hydroxylated monoclinic ZrO2(-111), with 4.5 bridging OH per nm², Zr atom (bonded to 3 N and 2 C, and to 2 O of the surface) of intact adsorbed ZrCp(NMe2)3, coverage 0.75 per nm² / PBEsol ΔSCF on r2SCAN+rVV10 geometries (remark: its lab check passed, but had no case like this; partly dissociated, with a bond stretched by over 18%; a bond of the surface opens; less sure for a transition metal in a compound) / ΔE_B(Zr 3d5/2) relative to the substrate line: -0.41 eV